Calculated properties

r2SCAN run on ZnBe₂Te₃ [Cmc2₁, #36] finished: volume per atom = 24.5 Å3/atom
r2SCAN run on GdNbO₃(221) slab [Pca2₁, #29] (remark: may be polar) finished: surface formation energy = 1.64 J m-2
HSE06 run on hexagonal Nd(OH)₃ (remark: 4f levels left out) finished: computed band gap Eg = 5.43 eV
r²SCANh run on HgZnSi₂As₃P [Pc, #7] finished: static dielectric constant ε0 = 13.5
HSE06 run on antiperovskite Mg₃BiN finished: computed band gap Eg = 1.28 eV
r²SCAN+rVV10 run on InAlTe₂ [I4/mcm, #140] finished: net magnetic moment μ = 0.00 μB per atom
r2SCAN run on ThMo₂O₈ [P3̄m1, #164] finished: density = 4.87 g/cm³, E_compound − E_competing phases = 58 meV per atom, energy of cohesion = 6.28 eV/atom [measured: ThMo2O8 (β (orthorhombic, low-temperature), Pbca): density 5.01 g/cm³]
r2SCAN run on HfBe₂ [P6₃/mmc, #194] finished: volume per atom = 13.1 Å3/atom
HSE06+D3 run on δ-GaSe [P63mc] finished: enthalpy of formation = -0.67 eV/atom [measured: GaSe (phase not stated): formation enthalpy -35 kcal/mol (298 K, combustion calorimetry)]
r²SCAN+rVV10 run on CaSnTe₂ [Pm, #6] finished: volume per atom = 32.1 Å3/atom
r2SCAN run on Ca₂MgAl₃Si₃P [Pm, #6] finished: density = 2.35 g/cm³, E_compound − E_competing phases = 27 meV per atom, energy of cohesion = 3.93 eV/atom, Fermi-level density of states = 0.01 per eV per atom
r2SCAN run on Ba₂Al₆SnTe₁₂ [P4/n, #85] finished: enthalpy of formation = -0.86 eV/atom
r²SCAN+rVV10 run on Ca₂PbSiO₄I₂ [P1̄, #2] finished: modulus of rigidity (G) = 18 GPa, E = 47 GPa
Meep, on r²SCAN run on CsBa₂Pd₂Si₁₅ [R3, #146], gap: HSE06 finished: mask-induced best-focus difference between two pitches = 13.6 nm, dense-line contrast of the mask = 92.2 %
r²SCAN0, of the electrons alone, at long wavelengths run on K₂Ba₂TeO₆ [C2/c, #15] finished: double refraction = 0.061, refraction index = 1.741
r2SCAN run on CdMn₅Al₄As₄Se₆ [R3m, #160] (remark: without scattering by spins) finished: κ_lat along the a axis at 300 K from the phonon Boltzmann equation in r2SCAN = 9.33 W m-1 K-1, component of the lattice thermal conductivity tensor along b at 300 K (DFT-r2SCAN, BTE) = 9.33 W m-1 K-1, κph ∥ c (300 K, BTE, r2SCAN) = 3.68 W m-1 K-1, κL (avg., isotopically pure, 300 K, r2SCAN-BTE) = 7.53 W m-1 K-1, κL along the highest-κ direction at 300 K (r2SCAN, BTE) = 9.33 W m-1 K-1